crystal & space group & theory & result \\
\hline
Ba21Ge2O5 & Fd-3m, cubic & DFT (r2SCAN) & d ln μ/d ln V of the magnetic moment μ 0.09; bulk modulus B 17.0 GPa \\
GaLa4Se2S & P2/m, monoclinic & r2SCAN+rVV10 & color coordinate L* 61; colour parameter a* 5; CIELAB b* 8; C* (CIELAB color) 10 \\
BaSr2TcO6 & Pc & DFT (r2SCAN) & E_form -2.6 eV atom⁻¹ \\
HfMnSr2S5 & Cmc21, orthorhombic & DFT (r2SCAN) & distance to the convex hull 24 meV/atom; atomisation energy per atom 5.04 eV atom⁻¹; mass density 4.52 g/cc; spin-orbit-corrected formation energy per atom -1.937 eV atom⁻¹ \\
Zn14AgPd & P4/mmm, tetragonal & DFT (r2SCAN) & atomic volume 14 Å³ per atom \\
Sn2Hg3Ag4Se9 & P1, triclinic & r2SCAN+rVV10 & shear modulus 9.9 GPa; Young's modulus E 27.2 GPa; transverse contraction ratio 0.37; mass density 6.79 g/cc; bulk modulus B 33.8 GPa; universal elastic anisotropy index 2.0 \\
Pt4MnCa2Ge3 & P-4m2, tetragonal & DFT (r2SCAN) & size of the Mn NMR quadrupolar coupling CQ 12.1 MHz; frequency of the uppermost Mn NQR line 3.64 MHz \\
Ni5Si & P-62m, hexagonal & DFT (r2SCAN) & C11 365 GPa; C12 201 GPa; C13 142 GPa; C33 396 GPa; C44 57.4 GPa \\
ordered ScPdGa1.5Al0.5 & Cm, monoclinic & DFT (r2SCAN) & scandium 3d density of states at the Fermi energy per eV per scandium atom 0.77; palladium 4d density of states at the Fermi energy per eV per palladium atom 0.15; gallium 4s density of states at the Fermi energy per eV per gallium atom 0.024; gallium 4p density of states at the Fermi energy per eV per gallium atom 0.26; aluminum 3p density of states at the Fermi energy per eV per aluminum atom 0.25 \\
RbHS2O7 & P21/c, monoclinic & r2SCAN shifted to the HSE06 gap & photon energy at which the direct absorption coefficient reaches 1 μm⁻¹ 8.48 eV; calculated energy difference ΔE (absorption onset minus band gap) 1.01 eV; photon energy at which the direct absorption coefficient reaches 10 μm⁻¹ 9.09 eV; optical absorption coefficient for vertical transitions at a wavelength of 589 nm 0.00 per μm; η_max of an ideal 0.5 μm thick solar cell (direct transitions only) 0.0 % \\
V8Cr2Ir & C2/m & DFT (r2SCAN) & reflectance dip wavelength 440 nm; reflectance at the dip minimum 55 % \\
Sn4Ag2Sr3 & C2/m, monoclinic & DFT (r2SCAN) & minimum Ag–Sn interatomic distance 2.69 Å; minimum Sr–Ag interatomic distance 3.52 Å; minimum Sr–Sn interatomic distance 3.53 Å \\
FrCdCmSe3 & Cmcm & r2SCAN+rVV10 shifted to the HSE06 gap & index of refraction for a-polarized light (589 nm) 2.56; index of refraction for b-polarized light (589 nm) 2.41; index of refraction along c at a wavelength of 589 nm 2.57 \\
Li2ZrGeTe4 & P2/m & r2SCAN+rVV10 & calculated energy gap 0.0 eV \\
Sn5Co3Ge & C2/m, monoclinic & DFT (r2SCAN) & Ge-site Vzz 22.6 ×10²¹ V/m²; Ge-site field-gradient asymmetry parameter 0.98; size of the Ge NMR quadrupolar coupling CQ 107 MHz; frequency of the uppermost Ge NQR line 16.4 MHz \\
RbCsTeF6 & P3, trigonal & DFT (r2SCAN) & shear modulus 9.9 GPa; Young's modulus E 26.3 GPa; transverse contraction ratio 0.33; mass density 4.52 g/cc; bulk modulus B 25.4 GPa; universal elastic anisotropy index 0.54 \\
InZnON & Pmc21, orthorhombic & DFT (r2SCAN) & m*h,a 0.34 m_e; effective hole mass along the crystallographic c axis 3.4 m_e; b-axis hole effective mass 17 m_e \\
Ga3CoY & Pm-3m, cubic & DFT (r2SCAN) & Y-site Vzz 7.39 ×10²¹ V/m²; Y-site field-gradient asymmetry parameter 0.00; Co-site Vzz 3.93 ×10²¹ V/m²; Co-site field-gradient asymmetry parameter 0.00; size of the Co NMR quadrupolar coupling CQ 39.9 MHz; frequency of the uppermost Co NQR line 8.55 MHz \\
OsRuTe4 & P2/m, monoclinic & DFT (r2SCAN) & average electron effective mass 0.77 m_e \\
Y6MnSi2S14 & P3 & DFT (r2SCAN) & C11 125 GPa; C12 42.1 GPa; C13 58.0 GPa; C33 86.2 GPa; C44 44.9 GPa; C14 1.9 GPa \\
Ga5Mg2 & C2/m, monoclinic & DFT (r2SCAN) & bare intraband plasma frequency ħω_p 8.51 eV; minimum unscreened plasma energy over polarizations 8.31 eV; lowest plasmon energy 13.53 eV; localized surface plasmon resonance quality factor −ε1/ε2 at 633 nm 1.6; solar absorptance of an opaque sample 13 %; visible light transmittance of a 10 nm film 9 % \\
AuSn2As & R-3m & DFT (r2SCAN) & N(EF) including spin-orbit coupling 0.31 per eV per atom \\
Ti3C2P & P63/mmc, hexagonal & DFT (r2SCAN) & ħω_p 4.09 eV; rms electron group velocity at EF 4.45 ×10⁵ m/s; ρ·λ 13.5 ×10⁻¹⁶ Ω m²; minimum plasma frequency 3.29 eV; maximum plasma energy ħω_p 4.44 eV; ρ × λ (best axis) 11.3 ×10⁻¹⁶ Ω m² \\
Mo2NbO6 & P42nm, tetragonal & r2SCAN+U & Nb-site Vzz 5.76 ×10²¹ V/m²; Nb-site field-gradient asymmetry parameter 0.71; size of the Nb NMR quadrupolar coupling CQ 44.6 MHz; frequency of the uppermost Nb NQR line 7.12 MHz \\